DFT results

compound  space group  case  method  remark  result
Hf2Ir3Ru3Sc3Zr  Imm2, No. 44  ε_biax = -2.25% in the (010) plane  r2SCAN+SOC  -  electronic density of states near the Fermi level (within about 0.4 eV) 0.276 states/eV per atom
PuB12  Fm-3m  +2% uniaxial strain along [001]  GGA-PBEsol  -  electronic density of states near the Fermi level (within about 0.4 eV) 0.265 states/eV per atom; electron spin polarization in an energy window around E_F 32.73 %; highest spin magnetic moment among all atomic sites 4.008 Bohr magnetons; strain energy 4.179 meV atom⁻¹; uniaxial stress (tension positive) 8.327 GPa
HfSe2SnTe2  P3m1, No. 156  at 6 GPa  rev-vdW-DF2  -  electronic density of states near the Fermi level (within about 0.4 eV) 0.394 states/eV per atom
La5Sb3  P63/mcm, No. 193  -  GGA-PBEsol  -  electronic density of states near the Fermi level (within about 0.4 eV) 1.049 states/eV per atom
ordered SrMgSi0.5Ge0.5  Pmma, No. 51  -  r²SCAN  -  electronic density of states near the Fermi level (within about 0.4 eV) 0.081 states/eV per atom; total energy with respect to the P4mm-ordered phase -0.053 meV atom⁻¹
Ag2Al8Ni2RuW3  Fmmm, No. 69  -  LDA  -  electronic density of states near the Fermi level (within about 0.4 eV) 0.443 states/eV per atom
MnScSi  Pnma, No. 62  -  r²SCAN  -  electronic density of states near the Fermi level (within about 0.4 eV) 0.646 states/eV per atom; highest spin magnetic moment among all atomic sites 3.050 Bohr magnetons
L12 LaSn3  Pm-3m, No. 221  -  MS1  -  electronic density of states near the Fermi level (within about 0.4 eV) 0.555 states/eV per atom
Cd5FeZr6  Immm, No. 71  -  r2SCAN-L  -  electronic density of states near the Fermi level (within about 0.4 eV) 0.759 states/eV per atom
Sc4SiGe3  P-1  P-1 order with 50% unlike pairs  LDA  -  electronic density of states near the Fermi level (within about 0.4 eV) 0.537 states/eV per atom
CN3Nb4Ru4  Amm2, No. 38  -  HSEsol  -  electronic density of states near the Fermi level (within about 0.4 eV) 0.359 states/eV per atom
Mn4P3  C2/m  at 6 GPa  GGA-PBEsol  doubtful: the cells may be in different spin or electronic states, so their differences needn't come from the stated change  electronic density of states near the Fermi level (within about 0.4 eV) 0.868 states/eV per atom; electron spin polarization in an energy window around E_F 9.55 %; highest spin magnetic moment among all atomic sites 1.761 Bohr magnetons